Calculated properties

crystal & space group & method & cohesion energy calculated with SO coupling [eV atom⁻¹] \\
\hline
ScTa6Cl18 & R-3 & r2SCAN & 4.56 \\